Calculated properties

orthorhombic SrSnO3 [Pnma] (+3.6% shear, axes [001] and [010]) was studied in DFT-HSE06, where its mean distance to the closest neighbouring atom equals 2.144 Å, its shortest Sn nearest-neighbour distance equals 2.050 Å and its first-shell Sn bond distance (max.) equals 2.065 Å.
Within DFT-PBEsol, tetragonal CrGeAl2 [I4/mmm] (+3.6% shear, axes [100] and [001]) is found to have a mean distance to the closest neighbouring atom of 2.645 Å, a shortest Al nearest-neighbour distance of 2.639 Å and a first-shell Al bond distance (max.) of 2.820 Å.
Within DFT-HSE06, monoclinic Ga2ScAl3N4P2 [Cm] (biaxially strained by +2% in the (001) plane, cell otherwise fixed) is found to have a mean distance to the closest neighbouring atom of 2.023 Å, a shortest Sc nearest-neighbour distance of 2.090 Å and a first-shell Sc bond distance (max.) of 2.146 Å.
orthorhombic MgAgZn2Te4 [Ama2] (cell parameters taken from MgAgZn2Se4) was studied in DFT-r2SCAN, where its mean distance to the closest neighbouring atom equals 2.580 Å and its mean bond length between the Te site and its 4 nearest neighbours equals 2.712 Å.
Within DFT-HSE06, La2Y3LuO9 [P3m1] (+1.6% biaxial strain in the (10-10) plane, other dimensions held) is found to have a mean distance to the closest neighbouring atom of 2.323 Å, a shortest O nearest-neighbour distance of 2.235 Å and a first-shell O bond distance (max.) of 3.218 Å.
Zr2Nb2Ta4SiGe3 [I4mm] (+1.6% uniaxial strain along [001], other dimensions held) was studied in DFT-r2SCAN, where its mean distance to the closest neighbouring atom equals 2.732 Å, its shortest Ge nearest-neighbour distance equals 2.747 Å and its first-shell Ge bond distance (max.) equals 2.814 Å.
Au4Cu3In [I4/mmm] (+2.4% uniaxial strain along [100], other dimensions held) was studied in DFT-r2SCAN, where its mean distance to the closest neighbouring atom equals 2.724 Å, its shortest In nearest-neighbour distance equals 2.861 Å and its first-shell In bond distance (max.) equals 2.971 Å.
Within DFT-HSE06, tetragonal Cu2HgTiS4 [I-42m] (+2.25% uniaxial deformation along [100], cell otherwise fixed) is found to have a mean distance to the closest neighbouring atom of 2.336 Å, a shortest Hg nearest-neighbour distance of 2.573 Å and a first-shell Hg bond distance (max.) of 2.573 Å.
TaNbCN [R-3m] (+3.6% uniaxial strain along [0001], other dimensions held) was studied in DFT-r2SCAN, where its mean distance to the closest neighbouring atom equals 2.216 Å, its shortest Ta nearest-neighbour distance equals 2.164 Å and its first-shell Ta bond distance (max.) equals 2.334 Å.
Within DFT-r2SCAN, Pt2Si [P-62m] (+2.25% shear strain between [1-100] and [0001]) is found to have a mean distance to the closest neighbouring atom of 2.413 Å, a shortest Pt nearest-neighbour distance of 2.366 Å and a first-shell Pt bond distance (max.) of 2.892 Å.
Within DFT-HSE06, a freestanding sheet of ordered SnSe0.5Te0.5 (isotropic in-plane strain of +1%) is found to have a mean distance to the closest neighbouring atom of 2.780 Å, an out-of-plane distance between the outermost atoms of 2.855 Å, a shortest Te nearest-neighbour distance of 2.899 Å and a first-shell Te bond distance (max.) of 3.409 Å.
rhombohedral SrB2PtO6 [R-3] (biaxially strained by -3.6% in the (0001) plane, cell otherwise fixed) was studied in DFT-HSE06, where its mean distance to the closest neighbouring atom equals 1.526 Å, its shortest Pt nearest-neighbour distance equals 1.966 Å and its first-shell Pt bond distance (max.) equals 1.966 Å.
orthorhombic CsPbBr3 [Pnma] (biaxially strained by -1.5% in the (010) plane, cell otherwise fixed) was studied in DFT-r2SCAN, where its mean distance to the closest neighbouring atom equals 3.102 Å, its shortest Pb nearest-neighbour distance equals 2.857 Å and its first-shell Pb bond distance (max.) equals 3.220 Å.
Within r2SCAN+D3(BJ), rhombohedral NaAg2PCl6 [R3] is found to have a mean distance to the closest neighbouring atom of 2.335 Å and a mean bond length between the Na site and its 3 nearest neighbours of 2.637 Å.
Within DFT-r2SCAN, monoclinic ordered Zr2Te2.5S0.5 [C2/m] (biaxially strained by +3% in the (010) plane, cell otherwise fixed) is found to have a mean distance to the closest neighbouring atom of 2.747 Å, a shortest S nearest-neighbour distance of 2.518 Å and a first-shell S bond distance (max.) of 2.623 Å.
SrCuO2 [P4/mmm] (on the lattice of SrAgO2) was studied in DFT-r2SCAN, where its mean distance to the closest neighbouring atom equals 2.249 Å and its mean bond length between the Cu site and its 4 nearest neighbours equals 2.101 Å.